Computed values

1. Si on Zn's site with added H near the interface of amorphous Al2O3 on amorphous InGaZn4O7, 2.6 Å into the amorphous InGaZn4O7 from interface 1: r2SCAN (remark: one site in one model; one charge is only metastable; the glass itself may hold the carrier; the same calculation in HSE06 missed its lab check) thermodynamic charge-state transition energy (+2/+1) measured from the valence band top of amorphous InGaZn4O7 -0.41 eV
2. near-interface oxygen vacancy in a-HfO2/a-InGaZn4O7, 0.2 Å into the amorphous HfO2 from interface 1: TASK (remark: one site in one model; one charge is only metastable; the defect moves or rebonds away from this site; includes a wider rearrangement of the stack; a lower structure may be missing; the same calculation in HSE06 missed its lab check) thermodynamic charge-state transition energy (+2/+1) measured from the valence band top of amorphous InGaZn4O7 5.09 eV